alpha-quartz SiO₂, complex of a C dopant on a Si site and a Hf dopant on a Si site, charge 0, atom: Hf with 4 O at 1.92 to 1.96 Å, part of the defect
functional: r2SCAN
ground-state Bader charge of Hf: 2.60 e

monoclinic HfO₂ (P2₁/c), complex of a N interstitial defect and a N interstitial defect, defect charge of 0
functional: r2SCAN
Bader effective charge of an individual Hf atom at a distance of 3.3 Å from the defect center: 2.65 e
Bader effective charge of an individual O atom at a distance of 4.4 Å from the defect center: -1.34 e
Bader effective charge of an individual O atom at a distance of 4.6 Å from the defect center: -1.35 e

ZrHfO₄ (Pc), Al dopant on a Hf site, polar orthorhombic phase, Hf and Zr in alternate (001) planes, charge -1, atom: Hf with 7 O at 2.01 to 2.29 Å, 3.7 Å from the defect
functional: r2SCAN
ground-state Bader charge of Hf: 2.65 e
Bader charge difference Δq of Hf (defective minus pristine crystal): -0.01 e